Calculated properties

| crystal | space group | case | theory | remark | result |
|---|---|---|---|---|---|
| rock salt-type AlN:Y (25% of cations) | - | zero external stress, random alloy modelled by one Al36Y12N48 SQS | r2SCAN+rVV10 | - | mean net Bader charge of Al 2.50 e; mean net Bader charge of Y 1.98 e; mean net Bader charge of N -2.37 e |
| a-InZnO (In:Zn = 1:1) | - | O atom (bonded to 1 In and 3 Zn; 2.95 Å from the defect) at interstitial H (charge -1; as a hydroxyl; nearest metals In at 2.3 Å, In at 2.7 Å, Zn at 2.8 Å, In at 2.8 Å and Zn at 3.0 Å) | HSE06 on r2SCAN geometries | such values missed their lab check; a learned potential made the glass; it may ionize in a larger cell; metals trap two of the electrons, and in HSE06 such forms are almost never as stable as charge +1; includes a lasting rearrangement of the glass | ¹⁷O quadrupolar coupling constant C_Q 1.46 MHz |
| the gas-phase dissociative electron attachment e⁻ + MoCp(NH2)2 → MoCp(NH2)⁻ + NH2 | - | - | B2GP-PLYP-D3(BJ)//ωB97X-D3(BJ) | not checked against measurements; a ground state's spin is unsure; spin-contaminated; an electronic state is unsure | thermodynamic threshold (T = 0 K) 2.98 eV |
| Ru80C20 as a non-crystalline solid | - | prepared by the melt-quenching technique | PBEsol | not fully relaxed; a learned potential made the glass | mass per unit volume 11.3 g/cm³ |
| Lu5Au2Te2 | Cmce, #64 | r2SCAN-optimized geometry with lattice parameters b < c < a | LAK | without dispersion, so weakly bound layers or chains may lie too far apart | areal ballistic conductance for transport normal to the (111) plane 0.225 ×10¹⁵ S/m² |
| w-AlN | - | O substituting for N next to an Al vacancy defect, charge -1, spin 1/2, about C1 symmetry, nucleus: N with 4 Al at 1.88 to 1.90 Å, 2.9 Å from the atom with the most spin | PBEsol on HSE06 geometries | - | ¹⁴N Fermi contact hyperfine constant 2.13 MHz; ¹⁴N anisotropic hyperfine constant b (A∥ = a + 2b) 1.67 MHz; ¹⁴N quadrupole coupling constant e²qQ/h 0.01 MHz; net unpaired spin inside the atomic Voronoi polyhedron 0.030 electrons |
| amorphous Ta2O5 with 4.7 OH per nm² | - | reaction O-H* + MoO2Cl2 → O-MoO2Cl* + HCl at a full inhibitor layer of acetic acid (bound by AcOH + OH* → C2H3O2* + H2O; 3.9 per nm²), less one molecule per cell,, 1.27 nm² cell | ωB97M-V//r2SCAN+rVV10 | not checked against measurements; from a constrained structure, not a true saddle; one patch of a glass that a learned potential made; the slab has a lower form | TS energy relative to separated reactants -0.37 eV; transition-state energy relative to the adsorbed state 1.44 eV; TS energy on the inhibited surface relative to that on the uninhibited surface, each at its best site 0.74 eV |
| a-InGaZnO (In:Ga:Zn = 3:1:2) | - | In atom (bonded to 6 O at 2.09 to 2.63 Å), defect-free, melt-quenched sample 4 | LAK on r2SCAN geometries | such values missed their lab check, which had only other elements; a learned potential made the glass | quadrupole coupling constant C_Q of ¹¹⁵In 293 MHz |
| 3L-MoSe2 in the AbA/BcB/CaC configuration | - | bottom-up stacking notation, uppercase anions | rev-vdW-DF2 with spin-orbit coupling | not checked against measurements | atom-averaged electrostatic potential of layer 2 minus that of layer 1 (counting from the bottom) -43.4 mV; atom-averaged electrostatic potential of layer 3 minus that of layer 2 (counting from the bottom) -62.8 mV |
| OH-terminated amorphous SiO2 (4.1 OH nm⁻²) | - | surface O atom (bonded to Si, and to Hf of the adsorbate; accepting an H bond from O; 0.6 Å below the adsorbate-free surface's top heavy atom; one of 2 alike) beside the adsorbed product of the step O-H* + O-Hf(C5H5)(NMe2)2* → (O)2Hf(C5H5)(NMe2)* + HNMe2 (earlier: HfCp(NMe2)3 binds at O-H and loses NMe2 as HNMe2), areal coverage of 0.69 per square nanometer | HSE06 ΔSCF on r2SCAN+rVV10 geometries | its lab check passed, but had no case like this; one small patch, and a learned potential made the glass; the surface is metastable, as it has a lower form; the product may have lower forms | EB(O 1s) (adsorbate-free surface E_vac = 0, calibrated to one experimental line) 537.18 eV; oxygen 1s core-electron binding energy shift (ΔCEBE) from the same level in the substrate -0.99 eV |
| the reaction Al(C2H5)2I* → Al(C2H5)2* + I* on Al/Sc-terminated Al3Sc(111) | - | - | harmonic transition-state theory on optB88-vdW//rev-vdW-DF2 | the same calculation in rev-vdW-DF2 missed its lab check on barriers; an adsorbate has partly split; no saddle, as the path falls straight to the products | decadic logarithm of the forward rate coefficient in s⁻¹ at 200 °C 11.8; decadic logarithm of the forward rate coefficient in s⁻¹ at 300 °C 11.9; decadic logarithm of the forward rate coefficient in s⁻¹ at 400 °C 11.9 |
| Ba-substituted polar orthorhombic Hf0.75Zr0.25O2 with Ba on 3.12% of cation sites and 1.56% of the O sites vacant to compensate it | - | σ = 0, Hf23Zr8BaO63 SQS (one configuration), monodomain, direction 1 = longest axis, direction 3 = +P defined from the fluorite structure | r2SCAN+rVV10 | not checked against measurements | d33 -2.4 pm/V; d31 -2.3 pm/V; d32 -3.0 pm/V; d15 -2.8 pm/V; d24 6.2 pm/V; d33,f of a substrate-clamped film along the c axis -4.04 pm/V |